With PET-OMat-S (machine-learned potential), we obtain for K2 Sb2 Th1 (P-3m1, #164) a lowest optical-branch frequency at the BZ center (negative for an imaginary mode) of 77.94 cm⁻¹. With DFT-HSE06, we obtain for BaCu2O2 (I41/amd) (+1.5% shear strain between [100] and [001]) a lowest optical-branch frequency at the BZ center (negative for an imaginary mode) of 59.38 cm⁻¹. Calculations on Ga1 Ge1 V4 (P4/mmm, #123) with DFT-PBEsol yield a lowest optical-branch frequency at the BZ center (negative for an imaginary mode) of 135.8 cm⁻¹. With DFT-r2SCAN, we obtain for ordered AlP0.5Sb0.5 (R3m, #160) (at 1 GPa) a lowest optical-branch frequency at the BZ center (negative for an imaginary mode) of 78.55 cm⁻¹, a Tr(κL)/3 at 300 K of 40.45 W m⁻¹ K⁻¹, a κL perpendicular to c at 300 K of 44.67 W m⁻¹ K⁻¹, a lattice contribution to the c-axis thermal conductivity at 300 K of 31.99 W m⁻¹ K⁻¹ and a mean phonon thermal conductivity κph at 300 K, excluding phonon-isotope scattering of 41.52 W m⁻¹ K⁻¹. With DFT-r2SCAN, we obtain for Co1 Ga1 Pt1 Ti1 (I-4m2, #119) (at 2 GPa) a lowest optical-branch frequency at the BZ center (negative for an imaginary mode) of 134.1 cm⁻¹. Calculations on Ge1 Si5 (Imm2, #44) (at 2 GPa) with DFT-r2SCAN yield a lowest optical-branch frequency at the BZ center (negative for an imaginary mode) of 122.7 cm⁻¹, a Tr(κL)/3 at 300 K of 67.40 W m⁻¹ K⁻¹ and a mean phonon thermal conductivity κph at 300 K, excluding phonon-isotope scattering of 74.55 W m⁻¹ K⁻¹. With SevenNet-l3i5 (machine-learned potential), we obtain for CaCuF6 (R-3) (-1.6% biaxial strain in the (0001) plane) a lowest optical-branch frequency at the BZ center (negative for an imaginary mode) of 101.5 cm⁻¹. With GFN1-xTB (tight binding), we obtain for Pb1 Se2 (I4/mcm, #140) a lowest optical-branch frequency at the BZ center (negative for an imaginary mode) of 34.72 cm⁻¹. Calculations on RbScTe2 (R-3m) (-0.5% uniaxial strain along [1-100]) with DFT-PBEsol yield a lowest optical-branch frequency at the BZ center (negative for an imaginary mode) of 67.45 cm⁻¹. Calculations on MgTiCuZn (F-43m) (at 20 GPa) with DFT-r2SCAN yield a lowest optical-branch frequency at the BZ center (negative for an imaginary mode) of 169.2 cm⁻¹. With CHGNet 0.3.0 (machine-learned potential), we obtain for C1 Si1 Sn1 (Imm2, #44) (+1.2% (001) biaxial strain) a lowest optical-branch frequency at the BZ center (negative for an imaginary mode) of 75.54 cm⁻¹. With r2SCAN+D3(BJ), we obtain for In2Ga2S3Se (P3m1) a lowest optical-branch frequency at the BZ center (negative for an imaginary mode) of 20.13 cm⁻¹. Calculations on Ta4W3 (P6/mmm) with SevenNet-l3i5 (machine-learned potential) yield a lowest optical-branch frequency at the BZ center (negative for an imaginary mode) of 71.50 cm⁻¹. With DFT-PBEsol, we obtain for Al4 As1 In2 Sb5 (P3m1, #156) a lowest optical-branch frequency at the BZ center (negative for an imaginary mode) of 25.24 cm⁻¹. Calculations on Cd2 Hg1 S2 Te1 (Imm2, #44) (-1.5% (010) biaxial strain) with DFT (LDA) yield a lowest optical-branch frequency at the BZ center (negative for an imaginary mode) of 28.74 cm⁻¹. Calculations on I1 La1 O4 Y2 (P4/mmm, #123) with DFT-HSE06 yield a lowest optical-branch frequency at the BZ center (negative for an imaginary mode) of -27.98 cm⁻¹. Calculations on Co6 Lu1 Sc1 Ti4 (I4/mmm, #139) with MACE-MPA-0 (machine-learned potential) yield a lowest optical-branch frequency at the BZ center (negative for an imaginary mode) of 73.90 cm⁻¹. Calculations on Ga6 S1 Se5 (P3m1, #156) (+0.8% uniaxial deformation along [1-100]) with HSE06+D3(BJ) yield a lowest optical-branch frequency at the BZ center (negative for an imaginary mode) of 19.08 cm⁻¹. With DFT-PBEsol, we obtain for Br4 I2 Rb2 Te1 (C2/m, #12) a lowest optical-branch frequency at the BZ center (negative for an imaginary mode) of 22.72 cm⁻¹, an average ε∞ of 4.691 and a n_avg (long-wavelength limit, mean over directions) of 2.166. Calculations on Al1 Cd1 Sb1 Se1 (R3m, #160) with DFT-r2SCAN yield a lowest optical-branch frequency at the BZ center (negative for an imaginary mode) of 44.60 cm⁻¹. With DFT-r2SCAN, we obtain for As1 Au1 Cs2 (Cmcm, #63) a lowest optical-branch frequency at the BZ center (negative for an imaginary mode) of 31.33 cm⁻¹. With PET-OMAD-S (machine-learned potential), we obtain for Cl6 S1 Tl2 (Fm-3m, #225) a lowest optical-branch frequency at the BZ center (negative for an imaginary mode) of 28.33 cm⁻¹. With BEEF-vdW, we obtain for CsK2P (Fm-3m) a lowest optical-branch frequency at the BZ center (negative for an imaginary mode) of 61.74 cm⁻¹. Calculations on Ag1 Al1 Zr1 (P-6m2, #187) (+0.75% uniaxial deformation along [0001]) with DFT-r2SCAN yield a lowest optical-branch frequency at the BZ center (negative for an imaginary mode) of 108.5 cm⁻¹.